Cu2MgSe2 (space group R-3m, no. 166), electrons / HSE06 with spin–orbit coupling / Seebeck coefficient (1e+18 cm⁻³ doping, 900 K): -366 μV/K / Seebeck coefficient (1e+19 cm⁻³ doping, 900 K): -182 μV/K / Seebeck coefficient (1e+20 cm⁻³ doping, 900 K): -63 μV/K
Tl3SbS4 (space group P-1, no. 2), holes / HSE06 with spin–orbit coupling / Seebeck coefficient (1e+18 cm⁻³ doping, 900 K): 695 μV/K / Seebeck coefficient (1e+19 cm⁻³ doping, 900 K): 496 μV/K / Seebeck coefficient (1e+20 cm⁻³ doping, 900 K): 299 μV/K / Seebeck coefficient (1e+21 cm⁻³ doping, 900 K): 113 μV/K
MgCdS2 (space group P3m1, no. 156), electrons / r²SCAN with spin–orbit coupling / Seebeck coefficient (1e+18 cm⁻³ doping, 900 K): -448 μV/K / Seebeck coefficient (1e+19 cm⁻³ doping, 900 K): -255 μV/K / Seebeck coefficient (1e+20 cm⁻³ doping, 900 K): -97 μV/K
BaAs2P (space group C2/m, no. 12), electrons / r²SCAN with spin–orbit coupling (remark: The undoped crystal's own electrons and holes change the coefficient by 10 μV/K or more up to 10¹⁸ per cm³ at 600 K and up to 10¹⁹ at 900 K, and the second set's often at heavier doping and lower temperature too. Those values hang on the gap, and on giving electrons and holes the same relaxation time. r2SCAN usually makes a gap too narrow. HSE06 gives these bands a gap of 0.91 eV) / Seebeck coefficient (1e+18 cm⁻³ doping, 900 K): -248 μV/K / Seebeck coefficient (1e+19 cm⁻³ doping, 900 K): -364 μV/K / Seebeck coefficient (1e+20 cm⁻³ doping, 900 K): -203 μV/K / Seebeck coefficient (1e+21 cm⁻³ doping, 900 K): -93 μV/K
SrGeOSe2 (space group P212121, no. 19), holes / HSE06 with spin–orbit coupling / Seebeck coefficient (1e+18 cm⁻³ doping, 900 K): 712 μV/K / Seebeck coefficient (1e+19 cm⁻³ doping, 900 K): 514 μV/K / Seebeck coefficient (1e+20 cm⁻³ doping, 900 K): 320 μV/K / Seebeck coefficient (1e+21 cm⁻³ doping, 900 K): 153 μV/K
Sr4SnO6 (space group R-3c, no. 167), holes / r²SCAN with spin–orbit coupling (remark: The holes are so heavy that they may hop rather than move in bands, which the calculation assumes) / Seebeck coefficient (1e+18 cm⁻³ doping, 900 K): 886 μV/K / Seebeck coefficient (1e+19 cm⁻³ doping, 900 K): 688 μV/K / Seebeck coefficient (1e+20 cm⁻³ doping, 900 K): 490 μV/K / Seebeck coefficient (1e+21 cm⁻³ doping, 900 K): 291 μV/K
Sr2BiInO6 (space group P21/c, no. 14), electrons / r²SCAN with spin–orbit coupling / Seebeck coefficient (1e+18 cm⁻³ doping, 900 K): -556 μV/K / Seebeck coefficient (1e+19 cm⁻³ doping, 900 K): -359 μV/K / Seebeck coefficient (1e+20 cm⁻³ doping, 900 K): -174 μV/K
La2Ti3O9 (space group C2/m, no. 12), electrons / r²SCAN with spin–orbit coupling / Seebeck coefficient (1e+18 cm⁻³ doping, 900 K): -688 μV/K / Seebeck coefficient (1e+19 cm⁻³ doping, 900 K): -490 μV/K / Seebeck coefficient (1e+20 cm⁻³ doping, 900 K): -293 μV/K / Seebeck coefficient (1e+21 cm⁻³ doping, 900 K): -112 μV/K
beta-lithium aluminide, electrons / HSE06 with spin–orbit coupling / Seebeck coefficient (1e+18 cm⁻³ doping, 900 K): -22 μV/K / Seebeck coefficient (1e+19 cm⁻³ doping, 900 K): -22 μV/K / Seebeck coefficient (1e+20 cm⁻³ doping, 900 K): -28 μV/K / Seebeck coefficient (1e+21 cm⁻³ doping, 900 K): -64 μV/K
LaSc(BO3)2 (space group R-3, no. 148), electrons / r²SCAN with spin–orbit coupling (remark: The electrons are so heavy that they may hop rather than move in bands, which the calculation assumes) / Seebeck coefficient (1e+18 cm⁻³ doping, 900 K): -919 μV/K / Seebeck coefficient (1e+19 cm⁻³ doping, 900 K): -721 μV/K / Seebeck coefficient (1e+20 cm⁻³ doping, 900 K): -523 μV/K / Seebeck coefficient (1e+21 cm⁻³ doping, 900 K): -324 μV/K
hafnium zirconate (space group P-1, no. 2), electrons / r²SCAN with spin–orbit coupling / Seebeck coefficient (1e+18 cm⁻³ doping, 900 K): -746 μV/K / Seebeck coefficient (1e+19 cm⁻³ doping, 900 K): -547 μV/K / Seebeck coefficient (1e+20 cm⁻³ doping, 900 K): -351 μV/K / Seebeck coefficient (1e+21 cm⁻³ doping, 900 K): -167 μV/K
Cd3BeTe4 (space group I-42m, no. 121), electrons / r²SCAN with spin–orbit coupling / Seebeck coefficient (1e+18 cm⁻³ doping, 900 K): -387 μV/K / Seebeck coefficient (1e+19 cm⁻³ doping, 900 K): -204 μV/K / Seebeck coefficient (1e+20 cm⁻³ doping, 900 K): -108 μV/K
γ-lithium metaborate, electrons / r²SCAN with spin–orbit coupling / Seebeck coefficient (1e+18 cm⁻³ doping, 900 K): -556 μV/K / Seebeck coefficient (1e+19 cm⁻³ doping, 900 K): -359 μV/K / Seebeck coefficient (1e+20 cm⁻³ doping, 900 K): -173 μV/K
AuIrSe2 (space group R-3m), electrons / HSE06 with spin–orbit coupling / Seebeck coefficient (1e+18 cm⁻³ doping, 900 K): -668 μV/K / Seebeck coefficient (1e+19 cm⁻³ doping, 900 K): -471 μV/K / Seebeck coefficient (1e+20 cm⁻³ doping, 900 K): -277 μV/K / Seebeck coefficient (1e+21 cm⁻³ doping, 900 K): -119 μV/K
FeAsSe (space group P21/c), holes / r²SCAN with spin–orbit coupling (remark: The undoped crystal's own electrons and holes change the coefficient by 10 μV/K or more up to 10¹⁹ per cm³ at 600 K and up to 10²⁰ at 900 K, and the second set's often at heavier doping and lower temperature too. Those values, of which some even have their sign reversed, hang on the gap, and on giving electrons and holes the same relaxation time. r2SCAN usually makes a gap too narrow) / Seebeck coefficient (1e+18 cm⁻³ doping, 900 K): -84 μV/K / Seebeck coefficient (1e+19 cm⁻³ doping, 900 K): -28 μV/K / Seebeck coefficient (1e+20 cm⁻³ doping, 900 K): 296 μV/K / Seebeck coefficient (1e+21 cm⁻³ doping, 900 K): 233 μV/K
hexacelsian (barium aluminum silicate) (space group P-3, no. 147), electrons / HSE06 with spin–orbit coupling / Seebeck coefficient (1e+18 cm⁻³ doping, 900 K): -544 μV/K / Seebeck coefficient (1e+19 cm⁻³ doping, 900 K): -347 μV/K / Seebeck coefficient (1e+20 cm⁻³ doping, 900 K): -163 μV/K